First-principles data

ZnCoS2 (space group P-4m2) by GGA-PBEsol => shear modulus μ 36 GPa, tensile modulus 93 GPa
goethite (iron(III) oxyhydroxide) (space group Pnma, orthorhombic) by r2SCAN+rVV10 => shear modulus μ 69 GPa, tensile modulus 176 GPa
cubic V13O16 (space group I-43m, cubic) by r²SCAN => shear modulus μ 78 GPa, tensile modulus 205 GPa
monoclinic Sr2DyTaO6 (space group P21/c, monoclinic) by r²SCAN => shear modulus μ 81 GPa, tensile modulus 206 GPa
tetragonal Sr2HfO4 (space group P42/ncm, tetragonal) by r²SCAN => shear modulus μ 64 GPa, tensile modulus 165 GPa
marcasite-type FeSe2 (space group Pnnm) by r²SCAN => shear modulus μ 102 GPa, tensile modulus 240 GPa
Sc4InSe6 (space group Cmcm) by r²SCAN => shear modulus μ 31 GPa, tensile modulus 77 GPa
monoclinic Mg2ZnSe6 (space group P21/c, monoclinic) by r2SCAN+rVV10 => shear modulus μ 32 GPa, tensile modulus 82 GPa
L12 PtCu3 by r²SCAN => shear modulus μ 61 GPa, tensile modulus 166 GPa
hexagonal InMo3Te3 (space group P63/m, hexagonal) by r²SCAN => shear modulus μ 21 GPa, tensile modulus 53 GPa
tetragonal Tl2In2Ga2Te9 (space group P-4, tetragonal) by r2SCAN+rVV10 => shear modulus μ 16 GPa, tensile modulus 39 GPa
tetragonal Sc4Rh3Ir (space group I4/mmm, tetragonal) by r²SCAN => shear modulus μ 65 GPa, tensile modulus 171 GPa